Compound  Space group  Functional  K0 [GPa]
Sm2CuS2O14Te2  P-1, no. 2  r²SCAN  56